Calculated properties

Cl-substituted SnO2 (P42/mnm, O-site dopant fraction x = 2.08%, N_Cl = 1.1×10²¹ cm⁻³) (periodic array of neutral dopants, at the undoped r2SCAN lattice, site symmetry mm2) was studied in r²SCAN (remark: not checked against measurements; another form is close in energy, and other methods may prefer it), where its change from spin-orbit coupling in the Fermi level's depth in the band (undoped host with as many electrons in rigid bands) equals -0.001 eV. Within r²SCAN, Ge-doped InAs (F-43m, 5.6×10²⁰ cm⁻³, 3.12% of In sites substituted) (neutral dopant superlattice, r2SCAN+rVV10 cell parameters of the undoped host) (remark: not checked against measurements) is found to have a change from spin-orbit coupling in the Fermi level's depth in the band (undoped host with as many electrons in rigid bands) of -0.003 eV.